First-principles data

Task: estimate the PET-MAD-S 1.6 (machine-learned potential) result for As substituting for Te (site 1 of 7) in HgZn6Te7 (P1) (1 in 14).
Answer: substitution energy 0.86 eV

Q: What does r2SCAN give for platinum incorporated on the rhodium sublattice (PtRh) in CsCl-type RhAl (on 1 of 16 sublattice sites)?
A: The substitution energy is 0.53 eV.

Q: What does vdW-DF-C09 give for ruthenium at a substitutional site (RuRh) in face-centered cubic Rh (on 1 of 27 sublattice sites) (remark: doubtful: it includes the strain energy of another functional's geometry)?
A: The substitution energy is -0.04 eV.

Q: What does vdW-DF-cx give for silver incorporated on the copper sublattice (AgCu) in Ir-Cu compound Ir$_{4}$Cu (No. 87) (on 1 of 8 sublattice sites) (remark: doubtful: it includes the strain energy of another functional's geometry)?
A: The substitution energy is 1.12 eV.

Task: estimate the SevenNet-l3i5 (machine-learned potential) result for lutetium incorporated on the indium sublattice (LuIn) (site 1 of 2) in bixbyite In$_{2}$O$_{3}$ (on 1 of 16 sublattice sites).
Answer: substitution energy -5.08 eV

Task: estimate the r2SCAN result for F substituting for O in GeCu2O4 (C2/c) (1 in 16).
Answer: substitution energy -0.38 eV

Q: What does r²SCAN+SOC give for niobium incorporated on the tantalum sublattice (NbTa) (next to 2 Ta and 6 W) in Ta-W compound Ta$_{3}$W$_{13}$ (No. 38) (on 1 of 6 sublattice sites) (remark: doubtful: it includes the strain energy of another functional's geometry)?
A: The substitution energy is 0.16 eV.

Q: What does PET-OMAD-S (machine-learned potential) give for selenium incorporated on the sulfur sublattice (SeS) in Zr$_{3}$N$_{2}$S (No. 194) (on 1 of 6 sublattice sites)?
A: The substitution energy is 0.88 eV.